Rb4(N3)3I (P4/mbm, no. 127) by r²SCAN+rVV10 → mass per unit volume 3.31 g cm⁻³, energy above the convex hull of competing phases 0 meV per atom, cohesive energy per atom 3.87 eV atom⁻¹
HfTi2Ga4 (I4/mmm) by r2SCAN → mass per unit volume 8.03 g cm⁻³, cohesive energy per atom 4.40 eV atom⁻¹, DOS at EF 0.605 per eV per atom
RbPCl6 (R-3m, no. 166) by r²SCAN+rVV10 → mass per unit volume 2.69 g cm⁻³, energy above the convex hull of competing phases 35 meV per atom, cohesive energy per atom 2.67 eV atom⁻¹
BaIBr2 (C2/m) by r²SCAN+rVV10 → mass per unit volume 4.29 g cm⁻³, energy above the convex hull of competing phases 72 meV per atom, cohesive energy per atom 3.51 eV atom⁻¹
KZnBi (P63/mmc) by r²SCAN+rVV10 → mass per unit volume 5.32 g cm⁻³, energy above the convex hull of competing phases -29 meV per atom, cohesive energy per atom 2.08 eV atom⁻¹, DOS at EF 0.01 per eV per atom
Ba3LuSb2O9 (I4/mmm, no. 139) by r2SCAN → mass per unit volume 7.27 g cm⁻³, energy above the convex hull of competing phases 23 meV per atom, cohesive energy per atom 5.44 eV atom⁻¹
AlVO4 (P-1, no. 2) by r2SCAN → mass per unit volume 2.72 g cm⁻³, cohesive energy per atom 6.11 eV atom⁻¹
Ba2InO3Cl (P4/nmm, no. 129) by r2SCAN → mass per unit volume 5.80 g cm⁻³, energy above the convex hull of competing phases -32 meV per atom, cohesive energy per atom 4.91 eV atom⁻¹